{"compound": "Y6GaAs2Se3", "space_group": "No. 12", "method": "DFT (r2SCAN)", "abs. cross section per particle volume (small sphere in water, 400–700 nm) [μm²/μm³]": 16, "abs. cross section per particle volume (small sphere in water, 700–1350 nm) [μm²/μm³]": 12}
{"compound": "La6Pd13Zn4", "space_group": "No. 229", "method": "DFT (r2SCAN)", "abs. cross section per particle volume (small sphere in water, 400–700 nm) [μm²/μm³]": 17, "abs. cross section per particle volume (small sphere in water, 700–1350 nm) [μm²/μm³]": 5.2}
{"compound": "HfPdGa", "space_group": "No. 189", "method": "DFT (r2SCAN)", "abs. cross section per particle volume (small sphere in water, 400–700 nm) [μm²/μm³]": 12, "abs. cross section per particle volume (small sphere in water, 700–1350 nm) [μm²/μm³]": 3.6}
{"compound": "CaScZr2N4", "space_group": "No. 74", "method": "DFT (r2SCAN)", "abs. cross section per particle volume (small sphere in water, 400–700 nm) [μm²/μm³]": 4.3, "abs. cross section per particle volume (small sphere in water, 700–1350 nm) [μm²/μm³]": 30}
{"compound": "MgSc2Se3", "space_group": "No. 71", "method": "DFT (r2SCAN)", "abs. cross section per particle volume (small sphere in water, 400–700 nm) [μm²/μm³]": 16, "abs. cross section per particle volume (small sphere in water, 700–1350 nm) [μm²/μm³]": 21}
{"compound": "CaZn2Ga", "space_group": "No. 38", "method": "DFT (r2SCAN)", "abs. cross section per particle volume (small sphere in water, 400–700 nm) [μm²/μm³]": 13, "abs. cross section per particle volume (small sphere in water, 700–1350 nm) [μm²/μm³]": 4.3}
{"compound": "Cs4Au3", "space_group": "No. 220", "method": "DFT (r2SCAN)", "abs. cross section per particle volume (small sphere in water, 400–700 nm) [μm²/μm³]": 3.3, "abs. cross section per particle volume (small sphere in water, 700–1350 nm) [μm²/μm³]": 17}
{"compound": "Zr3Pd2PtIn3", "space_group": "No. 189", "method": "DFT (r2SCAN)", "abs. cross section per particle volume (small sphere in water, 400–700 nm) [μm²/μm³]": 13, "abs. cross section per particle volume (small sphere in water, 700–1350 nm) [μm²/μm³]": 3.4}